{"compound": "Nb3Si5C8", "space_group": "P3m1, trigonal", "method": "HSE06", "DOS near EF (about ±0.4 eV) [states/eV per atom]": 0.245}
{"compound": "Ba2GaBi5", "space_group": "I4mm", "system": "neutral Ba vacancy, 32-atom cell", "method": "HSE06", "DOS near EF (about ±0.4 eV) [states/eV per atom]": 0.446}
{"compound": "Co7Ge2Si2", "space_group": "P3m1, trigonal", "system": "neutral Co vacancy (site 2 of 7), 33-atom simulation cell", "method": "HSE06", "DOS near EF (about ±0.4 eV) [states/eV per atom]": 0.200, "spin polarization P close to the Fermi level [%]": -9.99, "total spin moment per cell [μ_B]": 28.33, "maximum spin magnetic moment on a single atom [μ_B]": 2.076}
{"compound": "ScOsGe", "space_group": "P-62m", "method": "LDA", "DOS near EF (about ±0.4 eV) [states/eV per atom]": 0.301}
{"compound": "NbWMo2Se8", "space_group": "Imm2, orthorhombic", "system": "neutral Se vacancy (site 1 of 4), 24-atom simulation cell", "method": "rVV10", "remark": "doubtful: the average over energy may be far from the value at the Fermi level itself, and can even change the other way", "DOS near EF (about ±0.4 eV) [states/eV per atom]": 0.181}
{"compound": "PdBiSe", "space_group": "P213", "method": "HSE06", "DOS near EF (about ±0.4 eV) [states/eV per atom]": 0.336}
{"compound": "Nb3CrAl2C2", "space_group": "P3m1, trigonal", "system": "neutral Al vacancy (12-fold site), 32-atom simulation cell", "method": "r2SCAN", "DOS near EF (about ±0.4 eV) [states/eV per atom]": 0.524}
{"compound": "Mo7Ni", "space_group": "Im-3m", "system": "neutral Mo vacancy (next to 8 Mo), 32-atom cell", "method": "optB86b-vdW", "remark": "doubtful: the average over energy may be far from the value at the Fermi level itself, and can even change the other way", "DOS near EF (about ±0.4 eV) [states/eV per atom]": 0.981}
{"compound": "Rh3CuAl2", "space_group": "P4/mmm, tetragonal", "system": "neutral Rh vacancy (14-fold site), 24-atom simulation cell", "method": "AM05", "DOS near EF (about ±0.4 eV) [states/eV per atom]": 0.529}
{"compound": "YbSi3", "space_group": "I4/mmm", "system": "neutral Yb vacancy (12-fold site), 64-atom cell", "method": "r2SCAN+D3(BJ)", "remark": "doubtful", "DOS near EF (about ±0.4 eV) [states/eV per atom]": 0.772}
{"compound": "IrCu", "space_group": "Pmmn, orthorhombic", "method": "PBEsol", "DOS near EF (about ±0.4 eV) [states/eV per atom]": 0.861}
{"compound": "HfCoSi", "space_group": "Pnma", "system": "W substituting for Hf, 25% W", "method": "optPBE-vdW", "DOS near EF (about ±0.4 eV) [states/eV per atom]": 0.638}
{"compound": "ScHf2Co4Si4", "space_group": "C2/m, monoclinic", "system": "neutral Sc antisite on the Hf site, 33-atom simulation cell", "method": "AM05", "DOS near EF (about ±0.4 eV) [states/eV per atom]": 0.660}
{"compound": "La5In3O", "space_group": "Fmmm, orthorhombic", "system": "Pb-on-In substitution (9-fold site), 1 of 12 replaced", "method": "HSE06", "DOS near EF (about ±0.4 eV) [states/eV per atom]": 0.650}
{"compound": "GeSi12C3", "space_group": "P1, triclinic", "system": "neutral Si vacancy (site 4 of 12), 32-atom simulation cell", "method": "LDA", "DOS near EF (about ±0.4 eV) [states/eV per atom]": 0.181}
{"compound": "D022 NbAl3", "system": "vanadium-on-Al substitution (site 2 of 2), 1 of 27 replaced", "method": "PBEsol", "DOS near EF (about ±0.4 eV) [states/eV per atom]": 0.300, "spin polarization P close to the Fermi level [%]": 17.37, "total spin moment per cell [μ_B]": 1.087, "maximum spin magnetic moment on a single atom [μ_B]": 0.892}
{"compound": "Co4GaGe3", "space_group": "R3, rhombohedral", "method": "AM05", "DOS near EF (about ±0.4 eV) [states/eV per atom]": 0.735, "spin polarization P close to the Fermi level [%]": -22.57, "maximum spin magnetic moment on a single atom [μ_B]": 0.252}
{"compound": "CuNi2GeO6", "space_group": "R3, rhombohedral", "method": "AM05", "DOS near EF (about ±0.4 eV) [states/eV per atom]": 0.663, "spin polarization P close to the Fermi level [%]": -1.25, "maximum spin magnetic moment on a single atom [μ_B]": 1.203}
{"compound": "LaInAl", "space_group": "P31m", "method": "PBEsol", "DOS near EF (about ±0.4 eV) [states/eV per atom]": 0.636}
{"compound": "SrGe3", "space_group": "I4/mmm, tetragonal", "method": "vdW-DF3-opt1", "DOS near EF (about ±0.4 eV) [states/eV per atom]": 0.428}
{"compound": "Sr5Pt2Sn", "space_group": "I4/mcm, tetragonal", "system": "Ca-on-Sr substitution (3-fold site), Ca doping level: 10%", "method": "r2SCAN+SOC", "DOS near EF (about ±0.4 eV) [states/eV per atom]": 0.526}
{"compound": "Y3Cu8Ga", "space_group": "Cm, monoclinic", "system": "Ag-on-Cu substitution (site 2 of 4), 1 of 24 replaced", "method": "r2SCAN+SOC", "DOS near EF (about ±0.4 eV) [states/eV per atom]": 0.510}
{"compound": "CaHf3Pd12", "space_group": "P4/mmm, tetragonal", "system": "W-on-Hf substitution (site 1 of 2), 1 of 6 replaced", "method": "r2SCAN", "DOS near EF (about ±0.4 eV) [states/eV per atom]": 0.286}
{"compound": "Hf6PdGa2", "space_group": "P-62m, hexagonal", "system": "neutral Ga vacancy, 27-atom simulation cell", "method": "HSE06", "DOS near EF (about ±0.4 eV) [states/eV per atom]": 0.642}